DFT results

Formula; Symmetry; Case; Method; Remark; Result
OH-terminated a-TiO2 (4.1 groups/nm²) following O–H* + Ru(C5H4C2H5)2(g) → O–Ru(C5H4C2H5)* + C5H5C2H5(g); -; H2 adsorbed, 1.46 nm² cell, gas at 10 Pa; transition-state theory on optB88-vdW//r²SCAN+rVV10; "not checked against measurements; includes a rearrangement of the surface; one patch of a glass that a learned potential made; the adsorbed molecule has a nearly broken bond"; log₁₀ of the equilibrium fractional surface coverage of the undissociated molecule at 250 °C, reactions excluded -8.7
stack of amorphous Al2O3 on monolayer MoS2; -; interface 2; TASK; "one small model of the interface; the same calculation in HSE06 missed its lab check"; "valence band offset (VBM of monolayer MoS2 less that of amorphous Al2O3) 0.59 eV; conduction band offset (CBM of amorphous Al2O3 less that of monolayer MoS2) 3.77 eV"
H interstitial in amorphous In-Ga-Zn-O (In:Ga:Zn = 10:1:1); -; 177-atom sample no. 6; HSE06 (relaxed in HSE06); "a learned potential made the glass; not checked against measurements; the RPA puts such levels lower in energy"; "E_CBM − ε(+1/-1) for the lowest-energy site at each q (hydride only at q = -1) -1.12 eV; E_C − ε(+1/-1) with each charge state at its lowest-energy site -1.12 eV"
a free-standing (011) film of 8 cation layers cut from polar orthorhombic (Pca21) ZrO2; -; polar axis c, at +1.5% biaxial strain, with 1 × (OH⁻ added on the positive face and H⁺ added on the negative face) per 39 Å² cell; r²SCAN+rVV10; not checked against measurements; "polar displacement at the film center normalized to the bulk value (along the bulk polar direction) 109 %; magnitude of the in-plane cation–anion polar displacement at the film center 0.213 Å; out-of-plane cation displacement relative to the anions at the slab centre (towards the positive face) 0.210 Å"
β-Si3N4; P6_3/m, #176; Zr dopant on a Si site, charge 0; r2SCAN; "such values missed their lab check; the frozen core may make Si's shifts 10 to 20% too large"; "initial-state Si 2p core-level binding energy shift relative to the pristine crystal, averaged over 2 atoms at 3.0 Å from the defect center (lower value of 2 inequivalent site types at that distance) -0.19 eV; initial-state Si 2p core-level binding energy shift relative to the pristine crystal for an atom 3.0 Å from the defect center (higher value of 2 inequivalent site types at that distance) -0.05 eV; initial-state chemical shift of the Si 2p binding energy with respect to the defect-free host, averaged over 2 atoms located 3.1 Å from the center of the defect -0.09 eV; initial-state Si 2p ΔBE referenced to the defect-free host (1 atom, distance to defect center 3.2 Å, algebraic minimum over 2 nonequivalent sites at that distance) -0.22 eV; initial-state ΔE_B(Si 2p) w.r.t. perfect crystal (avg. of 2 atoms at r = 3.2 Å from defect center, higher-valued of 2 site types at this r) -0.10 eV; Si 2p binding energy shift relative to defect-free bulk in the initial-state approximation (single atom 3.7 Å from the defect centre) 0.20 eV"
pristine (0001) facet of α-phase Al2O3; -; C atom (bonded to O and 2 C) of intact adsorbed acetone, coverage 0.73 per nm²; r²SCAN+rVV10; -; "length of the C–O bond 1.24 Å; lower end of the C–C bond-length range 1.48 Å; maximum bond distance r_max(C–C) 1.49 Å; vertical offset Δz from the highest non-H atom of the pre-adsorption surface 3.0 Å"
gas-phase dissociative ionization e⁻ + SeH(vinyl) → Se(vinyl) + H⁺ + 2 e⁻; -; -; r²SCAN-D4//ωB97X-D3(BJ); not checked against measurements; reaction threshold energy from thermochemistry at 0 K 16.62 eV
amorphous MoN; -; -; r2SCAN; "not checked against measurements; a learned potential made the glass"; "density 7.95 g/cm³; rough bulk modulus 240 GPa"